First-principles data

r²SCAN+SOC run on TiIrCu2 (P4/mmm) finished: density of electronic states g(E) within roughly 0.2 eV on either side of the Fermi level = 0.827 states/eV per atom
PBEsol run on BaZrF6 (Cmme), +3% biaxial strain in the (001) plane, other dimensions held (remark: without LO-TO splitting) finished: highest optical phonon frequency at Γ = 526 cm^-1
HSE06 run on Sr2N2Cl (C2/c), biaxial ε_∥ = -2%, (001) plane finished: volume = 19.4 Å³ per atom
HSE06 run on TaLaBa2O6 (C2/m), P = 5 GPa finished: unit-cell parameter a = 10.38 Å, length of lattice vector b = 6.004 Å, cell length c = 6.097 Å, density = 7.381 g/cm^3, average distance from each atom to its closest neighbor = 2.153 Å, distance from lanthanum to the closest atom in its first coordination shell = 2.354 Å
LDA run on MoGeO2 (C2/m) finished: volume = 11.4 Å³ per atom
r²SCAN run on HfCo2Si2 (I4/mmm), biaxial ε_∥ = +1.5%, (100) plane finished: volume = 13.3 Å³ per atom
r²SCAN run on Ca2C (Fm-3m) finished: theoretical E_gap = 0.41 eV
PBEsol run on InCoMn2 (P4mm) (remark: doubtful) finished: density of electronic states g(E) within roughly 0.2 eV on either side of the Fermi level = 0.475 states/eV per atom, average band velocity magnitude at E_F = 1.962 10⁵ m/s, spin polarization near the Fermi level = 12.95 %, shear modulus (VRH average) = 72.03 GPa, Young's modulus (Voigt–Reuss–Hill average) = 183.9 GPa, elastic constant C11 = 196.5 GPa